DD-PBE0 on HSE06 geometries predicts that the complex formed by a copper interstitial and a germanium substitutional in c-Si (charge 0, spin 1/2, about C2v symmetry, nucleus: Cu with 9 Si at 2.42 to 2.76 Å and 1 Ge at 2.79 Å, part of the defect and with the most spin) (remark: not checked against measurements; probably depends on the cell's size) has a quadrupole coupling eQVzz/h of ⁶³Cu of 1.02 MHz.
r2SCAN + a Boltzmann size-effect model gives tetragonal WB (J ∥ [010] on (100), single crystal, Fuchs-Sondheimer-type diffuse surfaces with p = 0) (remark: not checked against measurements; its bulk resistivity comes from a calculation that missed its lab check) a thin-film resistivity at 295 K (5 nm thick) of 24.3 μΩ cm, a thin-film resistivity at 295 K (10 nm thick) of 18.8 μΩ cm and a thin-film resistivity at 295 K (20 nm thick) of 15.9 μΩ cm.
r2SCAN+rVV10//rev-vdW-DF2 gives the surface step CH3OH* + Cl* → CH3O* + HCl* on an Ru(0001) slab carrying 5.9 preadsorbed Cl atoms per nm² (1.02 nm² surface supercell) (remark: the same calculation in rev-vdW-DF2 missed its lab check on clean surfaces' barriers; the saddle has no imaginary mode on a rigid slab; the barrier may be too low, as DFT didn't follow the whole path; DFT didn't follow the whole path; the saddle is mainly another motion than the bond's breaking) an activation barrier from the separately adsorbed reactants of 1.77 eV and a reverse activation barrier from the separately adsorbed products of 0.68 eV.
HSE06 + one-dimensional multiphonon theory predicts that platinum incorporated on the tin sublattice in rutile SnO2 (total magnetic moment 1 μB for q = +1 and 0 μB for q = 0) (remark: other routes probably dominate; such values missed their lab check badly, and real capture can be far faster) has a direct multiphonon capture cross-section at 300 K (electron capture at charge +1) of 5.9e-22 cm², a direct multiphonon capture cross-section at 150 K (electron capture at charge +1) of 3.2e-22 cm², a direct multiphonon capture cross-section at 450 K (electron capture at charge +1) of 1.9e-21 cm², a direct multiphonon capture coefficient at 300 K (electron capture at charge +1) of 1.4e-14 cm³/s and an activation energy of the capture cross-section near 300 K (electron capture at charge +1) of 0.06 eV.
r2SCAN meta-GGA predicts that tellurium incorporated on the oxygen sublattice in wurtzite ZnO (total magnetic moment 1 μB for q = +1 and 0 μB for q = 0) (remark: such values missed their lab check) has an effective phonon energy (charge +1, along the +1/0 configuration coordinate) of 19 meV, a relaxation energy (charge 0, from the geometry of charge +1) of 0.50 eV, a Huang Rhys factor (charge 0, from the geometry of charge +1) of 16, an effective phonon energy (charge 0, along the +1/0 configuration coordinate) of 22 meV and an emission width at 0 K (electron capture at charge +1) of 0.34 eV.
HSE06 hybrid DFT predicts that O on C's site next to S on C's site in 4H-SiC in P63mc (in its lowest form at each charge) (remark: not checked against measurements) has a change in formation energy at a hydrostatic volume change of -1.5% (charge +2, Fermi level at the valence band top) of 230 meV, a change in formation energy at a hydrostatic volume change of +1.5% (charge +2, Fermi level at the valence band top) of -225 meV, a change in formation energy at -2% biaxial strain in the (001) plane (charge +2, Fermi level at the valence band top) of 678 meV, a change in formation energy at +2% biaxial strain in the (001) plane (charge +2, Fermi level at the valence band top) of -378 meV, a change in formation energy at -1% strain under uniaxial stress along [100] in the most favourable orientation (charge +2, Fermi level at the valence band top) of 150 meV and a change in formation energy at +1% strain under uniaxial stress along [100] in the most favourable orientation (charge +2, Fermi level at the valence band top) of -172 meV.
DD-RSH-CAM gives indium incorporated on the aluminum sublattice in rhombohedral perovskite LaAlO3 an emission width at 300 K (electron capture at charge +1) of 0.75 eV.
HSE06-D3(BJ)//r2SCAN+rVV10 predicts that the etch step (*O)2SiF2 + CF3(g) → (*O)SiF2(CF3) + *O• (CF3• breaking the Si-O back bond, from the Si side; once the site has reacted with 1 HF) on α-cristobalite SiO2(101) surface with a coverage of 4.9 F/nm² (1.63 nm² supercell) (remark: this method missed its lab check on barriers; a lower path may exist; its electronic state is in doubt; semilocal DFT tends to lower or remove radicals' barriers) has an activation barrier (from the adsorbed state) of 2.78 eV, a transition-state energy (relative to the separated reactants) of 2.65 eV, a reverse barrier of 0.38 eV and an overall barrier (largest rise from any state to a later one) of 2.78 eV.
r2SCAN-D4//ωB97X-D3(BJ) gives the reactant complex of the gas-phase ligand exchange AlHF2 + AlH3 → AlH2F + AlH2F (singlet) (remark: not checked against measurements) an enthalpy at 298 K relative to the separated reactants of -133.8 kJ/mol.
HSE06 on r2SCAN+rVV10 geometries predicts that wurtzite Al0.75Sc0.25N with Si on 6.25% of the cation sites and compensating vacancies on 2.08% of the cation sites ((0001) film at -2% biaxial strain, one quasi-random Al32Sc12Si3N48 cell, lowest unconstrained path found for polarization reversal in 48 formula units) (remark: not checked against measurements) has a switching barrier of 69.4 meV per formula unit.
optB88-vdW//rev-vdW-DF2 predicts that the reaction TiCpCl3* → Ti(cyclo[CCHCHCHCH])Cl3* + H* on Si/Ti-terminated C54-TiSi2(131) (axes a < b < c) (remark: this method puts whole depositions too far uphill; an adsorbate's ring lies on the surface, and has nearly left its metal; close to its periodic image, so may depend on the cell's size) has a reaction energy (each species adsorbed separately) of 0.06 eV.
r2SCAN meta-GGA predicts that a Zn atom (bonded to 4 O; 2.81 Å from the defect) at interstitial H (charge -1; as a hydroxyl; nearest metals Zn at 2.5 Å, Zn at 2.5 Å, In at 2.7 Å, Zn at 2.7 Å and Zn at 2.8 Å) in amorphous phase of In-Ga-Zn-O with 1:1:4 cation stoichiometry (remark: such values missed their lab check; a learned potential made the glass; metals trap two of the electrons, and in HSE06 such forms are almost never as stable as charge +1; includes a lasting rearrangement of the glass) has a quadrupole coupling C_Q of ⁶⁷Zn of -25.2 MHz and a field-gradient asymmetry η of 0.57.
r2SCAN on HSE06 geometries gives the complex formed by the oxygen vacancy and scandium incorporated on the hafnium sublattice in ordered Hf0.5Zr0.5O2 in Pc, #7 (polar orthorhombic phase, Hf and Zr in alternate (001) planes, charge 0, spin 1/2, on the O site with 2 Hf and 1 Zr at a mean 2.11 Å, about C1 symmetry, nucleus: Hf with 6 O at 2.02 to 2.22 Å, 3.61 Å from the atom with the most spin) a net spin on the atom (in its Voronoi cell) of 0.152 electrons.
DD-PBE0 on HSE06 geometries predicts that the complex formed by a hydrogen interstitial and fluorine incorporated on the oxygen sublattice in ZrSiO4 in I41/amd, #141 (charge +1, spin 1/2, about C1 symmetry, nucleus: F with 1 Si at 1.66 Å and 2 Zr at 2.35 to 2.54 Å, part of the defect, 2.35 Å from the atom with the most spin) (remark: this charge is never the stable one) has an isotropic ¹⁹F hyperfine coupling a of -4.31 MHz, an axial ¹⁹F hyperfine coupling b (A∥ = a + 2b) of 12.4 MHz and a net spin on the atom (in its Voronoi cell) of 0.035 electrons.
B3LYP-D4/C-PCM gives the first intermediate in the aqueous cleavage of the Si-N bond of SiF3-NHCH3 (a cluster model of SiCN) by H3PO4 (3 further explicit waters, etchant at 1 mol/L, associative path; at this point: adduct) a Si-N distance (bond to the leaving group) of 1.729 Å, a Si-O distance (new bond) of 1.716 Å and an angle between the new bond and the bond to the leaving group of 121 degrees.
r2SCAN ΔSCF on r2SCAN+rVV10 geometries gives a Ru atom (in O3Ru; bonded to 3 O, and to Si and 2 Ge of the surface) of reacted RuO4 (split into ORu (on Ge and Si), 2 × O (on Ge and Si) and O (on Si)) on clean Si0.5Ge0.5(100)-p(2×2) with buckled dimers (θ = 0.82 nm⁻²) (remark: its lab check passed, but had no case like this; one random arrangement of the alloy; its calibration, in a metal, may not carry over; other products may be lower; less sure for a transition metal in a compound) a core-level Ru 3d5/2 binding energy (from the vacuum level of the adsorbate-free surface, calibrated to one measured line) of 284.61 eV.
optB86b-vdW gives 1L-PtSe2 on polar 1L-In2Te3 (α-In2Se3 type) ((toward PtSe2) minus (away from PtSe2) polarization, 2×2 on √3×√3 rotated by 30°, polar layer strained to fit) (remark: not checked against measurements) a change in the electrostatic potential step (vacuum above minus below) of 1.602 V, a change in the conduction band offset (PtSe2's edge minus the polar layer's) of -0.913 eV and a change in the mean electrostatic potential at PtSe2's atoms relative to the polar layer's of 0.761 V.
ωB97M-V//ωB97X-D3(BJ) predicts that the gas-phase dissociative ionization e⁻ + Co(EtCp)(OH) → Co(OH)⁺ + EtCp + 2 e⁻ (remark: not checked against measurements) has a thermochemical threshold energy at 0 K of 11.46 eV.
r2SCAN+rVV10//rev-vdW-DF2 gives H adatom on Ir(211) precovered with 3.7 Si atoms per nm² (1.09 nm² surface supercell) (remark: the same calculation in rev-vdW-DF2 missed its lab check on clean surfaces) a formation energy (against H2(g)) of -0.83 eV and a change in adsorption energy from the clean surface (positive if weaker) of 0.09 eV.
rev-vdW-DF2 predicts that η2-CuAl(001) (Al/Cu-terminated, axes b < c < a) with a CH3CH(CH2)CH3 adlayer (1.23 nm² surface supercell) (remark: not checked against measurements) has a mean formation energy per adsorbate (5.7 per nm², against CH4(g) and H2(g)) of 2.43 eV.
ωB97X-D3(BJ) gives the vapor-phase oxidative addition (OA) step RhCl(CO)2 + H2S → RhH(SH)Cl(CO)2 a Hirshfeld charge on the Rh in the first reactant of 0.27 e, a S-H distance (reacting bond in the second reactant) of 1.34 Å, a S-H Mayer bond order (reacting bond in the second reactant) of 0.99 and a Hirshfeld charge on the S in the second reactant of -0.13 e.
DD-PBE0 on HSE06 geometries gives the complex formed by the nitrogen vacancy and gallium incorporated on the aluminum sublattice in wurtzite AlN (defect charge 0, electron spin 1/2, point symmetry ~C1) a net spin on all the Al atoms of 0.43 electrons, a net spin on all the Ga atoms of 0.26 electrons and a net spin on all the N atoms of 0.31 electrons.
LAK on r2SCAN geometries predicts that In-site-doped In2O3 (Ia-3) with [Mo]/([Mo] + [In]) = 1.56% (4.8×10²⁰ cm⁻³) (neutral dopant in a periodic supercell, site coordinated by 6 O, undoped r2SCAN lattice parameters, site symmetry -3, without SOC) (remark: not checked against measurements; another form is close in energy, and other methods may prefer it; dopant states pin the Fermi level, so the carrier count is an estimate) has a Fermi level above the conduction band edge (undoped host with as many electrons in rigid bands) of 0.402 eV and a density of states at the Fermi level (undoped host with as many electrons in rigid bands) of 5.8e+20 per eV per cm³.
r2SCAN meta-GGA gives an In atom (bonded to 6 O; 3.37 Å from the defect) at an O vacancy holding one H (charge -1; as H on metal; the missing O was bonded to 1 In, 1 Ga and 2 Zn; nearest metals Zn at 1.9 Å, Zn at 2.0 Å, Ga at 2.2 Å, In at 2.2 Å and Ga at 3.4 Å) in amorphous In-Ga-Zn oxide (In:Ga:Zn = 1:4:1) (remark: not checked against measurements; a learned potential made the glass; metals trap two of the electrons, and in HSE06 such forms are almost never as stable as charge +1; includes a lasting rearrangement of the glass; without the cell's charged background, about 0.2 eV higher per unit of positive charge; with the core hole its sign may differ) an initial-state In 1s binding-energy shift (relative to its element's mean in the defect-free film) of 0.25 eV and an initial-state In 1s binding-energy shift (relative to the same atom without the defect) of -0.05 eV.